NbAl₃ (space group I4/mmm) (D0₂₂, uniaxial tension along [101], other stresses relaxed) was studied in RPBE (remark: the same calculation in r2SCAN missed its lab check), where its tensile σ_ideal (first true-stress peak) equals 19.3 GPa.
the Σ = 9 (114)[1-10] symmetrical tilt boundary in fcc Cu (normal tensile loading at 0 K, zero lateral strain, bicrystal of 54 sites, 2.5 Å minimum width, 12 Å GB spacing, cutoff 450 eV) was studied in PBEsol (remark: not checked against measurements; a lower structure of the boundary may exist; the cell's two boundaries interact; a rearranged structure's, as it gave way in part first, so it may depend much on the loading steps; usually a few % past an instability), where its theoretical tensile strength from the maximum of the normal stress–strain curve equals 19.5 GPa.